DFT results

beta-Si<sub>3</sub>N<sub>4</sub>, nitrogen–silicon divacancy (Vac<sub>N</sub>–Vac<sub>Si</sub>), charge 0, spin 1/2, on the N site with 3 Si at a mean 1.73 Å, about Cs symmetry, nucleus: N with 2 Si at 1.71 Å, with the most spin
functional: r2SCAN on HSE06 geometries
remark: in a test radical the isotropic part was over 25% off the all-electron value
isotropic hyperfine parameter A<sub>iso</sub> of ¹⁴N: 57.3 MHz
axial part b of the ¹⁴N hyperfine interaction (A∥ = a<sub>iso</sub> + 2b): 33.4 MHz